Calculated properties

compound; symmetry; system; theory; remark; (3+/1+) transition level above the valence band [eV]; (3+/1+) transition level below the conduction band [eV]
rutile SnO2; P42/mnm; Co on Sn's site; DD-RSH-CAM; "less sure for a partly filled d or f shell; the carriers may be the host's own; a charge may not be stable; the host's gap may be too wide; this method missed its lab check"; 1.03; 3.11